compound	space group	functional	lowest ω_opt(Γ) (< 0 if imaginary) [cm⁻¹]
AgAuSn	F-43m	AM05	118.3